orthorhombic FeB (iron monoboride) (#63), +2.4% biaxial strain in the (001) plane by r2SCAN+rVV10 → magnetic moment per atom 1.00 μ_B/atom; vs experiment: unstrained FeB (FeB type, Pnma): saturation moment per atom = 0.56 μB (bulk magnetic measurements)
cubic SrPbFeTaO6 (#216) by vdW-DF (remark: not the ground state) → magnetic moment per atom 0.50 μ_B/atom
MnRhPtZn (F-43m) by AM05 → magnetic moment per atom 1.05 μ_B/atom
Ba2IrNiO6 (Fm-3m), +2% biaxial strain in the (001) plane by DFT (LDA) → magnetic moment per atom 0.43 μ_B/atom
Zn5NiO6 (C2/m), +4.5% shear strain between [100] and [010] by PBEsol+SOC → magnetic moment per atom 0.17 μ_B/atom
L12 Mn3Ge (#221), +1.2% uniaxial strain along [001] by r2SCAN+SOC → magnetic moment per atom 2.36 μ_B/atom; vs experiment: unstrained Mn3Ge (D0_22, I4/mmm): saturation moment per atom = 0.23 μB (298 K, composition Mn3.4Ge)
FePtNi10 (C2/m), -1.6% uniaxial strain along [010] by DFT-PBEsol → magnetic moment per atom 0.78 μ_B/atom
triclinic Cs3CuF6 (#2) by hybrid DFT (HSE06) → magnetic moment per atom 0.20 μ_B/atom
Sr2RuHgO6 (C2/m) by WC → magnetic moment per atom 0.20 μ_B/atom
MgLa2VO6 (R-3) by r2SCAN+D3(BJ) → magnetic moment per atom 0.10 μ_B/atom
ScTiRuFe (F-43m), on the lattice of ScZrRuFe by AM05+SOC → magnetic moment per atom 0.12 μ_B/atom
trigonal ZrNb2ReS8 (#156), +1.6% biaxial strain in the (0001) plane by rVV10 (remark: doubtful) → magnetic moment per atom 0.09 μ_B/atom